Simulation summary

nickel disilicide (Fm-3m), one extra Os atom, in a Ni site, the original Ni pushed off it
functional: r2SCAN meta-GGA
Bader charge of Os: -1.88 e
magnetic moment of Os: 0 μB
relaxation volume: 11.0 Å³
shortest Os-Si distance: 2.42 Å
shortest Os-Ni distance: 2.78 Å